We ran r2SCAN on tetragonal BeZnS₂ [No. 122] and found that its a-axis length is 5.152 Å and its unit-cell edge length c is 10.13 Å.

When a neutral boron vacancy (V_B) in monoclinic SrZnB₂O₅ [No. 5] (27-atom cell) is calculated with PBEsol, the total magnetic moment per cell is 1 μB and the highest spin magnetic moment among all atomic sites is 0.329 μB.

When neutral sulfur on the platinum site (S_Pt) (site 2 of 3) in monoclinic VPt₃SSe₇ [No. 6] (24-atom cell) is calculated with HISS, the total magnetic moment per cell is 2.964 μB and the highest spin magnetic moment among all atomic sites is 1.774 μB.

We ran mTASK on a substitutional phosphorus impurity at the sulfur site (P_S) (site 3 of 5) in monoclinic Mg₃Cd₃S₅Te [No. 8] (1 in 15) (remark: doubtful) and found that its total magnetic moment per cell is 0.015 μB and its highest spin magnetic moment among all atomic sites is 0.143 μB.

We ran r2SCAN+SOC on the (010) surface of NbMo4 [Fmmm] (9.0 Å film) and found that its vacuum work function is 4.53 eV.

We ran PBEsol on a substitutional cadmium impurity at the gold site (Cd_Au) in hexagonal Ta₄AuSiC₂ [No. 187] (1 in 4) and found that its electronic density of states near the Fermi level (within about 0.4 eV) is 0.441 states/eV per atom.

We ran r2SCAN on Ti substituting for Zr (site 2 of 2) in SrHfZr2N4 [R3m] (1 in 8) and found that its a-axis length is 3.269 Å, its unit-cell edge length c is 33.51 Å, its average distance from the impurity site to the 6 nearest atoms is 2.213 Å and its change in average atomic volume is -1.323 %.

When a (110) slab of tetragonal ScZrN₂ [No. 123] (4.5 Å film) is calculated with r2SCAN+SOC, the vacuum work function is 2.03 eV.